DFT results

gold(III) phosphate (AuPO4) (C2/c), (11-1) surface plane, terminated by O (out of PO2) over PO (out of PO2) and O, from the bulk band edges by HSE06 => electron affinity 5.46 eV
CsCl-type rhodium aluminide, neutral Al vacancy defect (Vac_Al), Al-rich by r²SCAN => formation energy 2.15 eV
BaHI3O9 (P21/c), F on O's site, site 4e at 0.34 0.7 0.74, in equilibrium with the phases into which the crystal would decompose by r2SCAN with HSE06 band edges => ΔEf(q = +1) with the Fermi energy at the VBM -1.36 eV, ΔEf(q = 0) with the Fermi energy at the VBM 1.57 eV, ΔEf(q = -1) with the Fermi energy at the VBM 4.02 eV
monocalcium aluminate (CaAl2O4) (P2_1/m) by r²SCAN => nearest-neighbour Al–O distance 1.88 Å, nearest-neighbour Ca–O distance 2.33 Å
barium tetragermanate-type BaSi4O9 (P321), neutral O vacancy defect (Vac_O), site 3f at 0.53 0 0.5, O-rich by r²SCAN => formation energy 5.96 eV
VO(PO4) (P4/n), Co on V's site, in the growth that favours it most by r2SCAN+rVV10 with HSE06 band edges => ΔEf(q = +1) with the Fermi energy at the VBM 2.69 eV, ΔEf(q = 0) with the Fermi energy at the VBM 2.69 eV, ΔEf(q = -1) with the Fermi energy at the VBM 4.10 eV, ΔEf(q = -2) with the Fermi energy at the VBM 6.50 eV
zinc-blende CdTe (F-43m), P on Te's site next to P on Te's site by HSE06 (remark: the host may rearrange around P_Te–P_Te(0); a lower state of P_Te–P_Te(+1) may be missing) => metastable E(+/0) - E_VBM 0.68 eV, metastable E_CBM - E(+/0) 0.83 eV
delafossite copper aluminum oxide (R-3m), H interstitial (H_i) by HSE06 => E(+/0) - E_VBM 0.74 eV, E_CBM - E(+/0) 2.74 eV, E(0/-) - E_VBM 2.27 eV, E_CBM - E(0/-) 1.22 eV
Cu2Ga2Se3S (C2), Se on S's site, in the growth that favours it most by r2SCAN with HSE06 band edges => formation energy with the Fermi level at midgap -0.03 eV
α-Si3N4 (P31c), Cr on Si's site, site 6c at 0.08 0.51 0, in the growth that favours it most by r2SCAN with HSE06 band edges => ΔEf(q = +2) with the Fermi energy at the VBM 0.71 eV, ΔEf(q = +1) with the Fermi energy at the VBM 0.77 eV, ΔEf(q = 0) with the Fermi energy at the VBM 1.66 eV, ΔEf(q = -1) with the Fermi energy at the VBM 5.03 eV, ΔEf(q = -2) with the Fermi energy at the VBM 9.89 eV, ΔEf(q = -3) with the Fermi energy at the VBM 16.11 eV
LaCr2Al20 (Fd-3m), (110) surface plane, terminated by half a layer of CrAl over 2 Al by r²SCAN => direction-averaged surface stress (tensile positive) 1.7 N/m
C4H10N4Na2O7 (P-1) by r2SCAN+rVV10 => out-of-plane distance between a layer's outermost nuclei 11.36 Å, interlayer distance in the bulk crystal 9.25 Å, closest atomic contact between neighboring layers 2.07 Å
diamond-cubic germanium (Fd-3m), N-P pair (N_Ge–P_Ge) by HSE06 => total magnetisation (charge state 0) 0 μB
Sr9Cu2Zn4O14 (C2/m), (001) surface, ending in Zn over O by r²SCAN => calculated forbidden gap width at the crystal surface 2.34 eV
CaAgSb (Pnma), Fe substitutional on Ca (Fe_Ca) by r2SCAN with HSE06 band edges => number of unpaired electrons in the 0 charge state 4, number of unpaired electrons in the -1 charge state 3
Pd2Si (P-62m), dilute Cr solute by r²SCAN (remark: it replaces Pd) => solution energy referenced to the solute chemical potential at saturation 0.16 eV, volume change 1.7 Å³ per solute atom, magnetic moment m of the solute 3.6 μB
orthorhombic YF3 (Pnma), F vacancy, site 8d at 0.17 0.56 0.88, in the growth that favours it most by r2SCAN with HSE06 band edges (remark: further charges may be stable) => ΔEf(q = +1) with the Fermi energy at the VBM -6.46 eV, ΔEf(q = 0) with the Fermi energy at the VBM 0.83 eV, ΔEf(q = -1) with the Fermi energy at the VBM 9.11 eV
MnMo2F12 (P-1), (011) surface, ending in F over F and F by r2SCAN+U+rVV10 => outward relaxation of surface F atoms relative to the slab center -0.07 Å
Nd(NH2SO3)3·2H2O (P-1), (010) surface, ending in 3 H over NH2O, O, N, O, H, HSO, O, S, O and NHSO by r2SCAN+rVV10 (remark: 4f levels left out) => cleavage energy per unit area 32.0 meV/Å^2, energy of occupied surface states above the valence band maximum 0.19 eV, depth of empty surface states below the conduction band minimum 0.16 eV, direction-averaged surface stress (tensile positive) 0.1 N/m
4H-silicon carbide (P6_3mc), Si-vacancy pair (Si_C–Vac_C) by HSE06 (remark: Si_C–v_C can rearrange into a lower defect; shallow levels aren't counted) => most positive stable charge state 2 e
red lead (Pb3O4) (Pbam), (100) surface plane, terminated by 2 O over 3 Pb, from the bulk band edges by r²SCAN => valence band maximum below the vacuum level 6.14 eV
MgZnO2 (P3m1), Li on Zn's site by r2SCAN with HSE06 band edges (remark: further charges may be stable) => E(0/-) - E_VBM 1.01 eV, E_CBM - E(0/-) 2.53 eV
SrVO2(PO4) (P2_1/c), (001) surface plane, terminated by O over Sr by r²SCAN => outward relaxation of surface O atoms relative to the slab center 0.59 Å
chalcopyrite InGaP2, P vacancy defect (Vac_P) by r2SCAN with HSE06 band edges => zero-phonon line (ZPL) for hole capture at q = 0 1.31 eV, Franck-Condon shift dFC for capture of a hole by a center of charge 0 0.41 eV, average phonon energy ⟨ħω⟩ for hole trapping at a defect of charge 0 17 meV, Huang–Rhys factor (lower bound) for hole capture in the 0 charge state 23.8, classical NMP hole-capture barrier (initial charge state 0) 0.48 eV, PL peak position for radiative hole capture by the 0 charge state 0.89 eV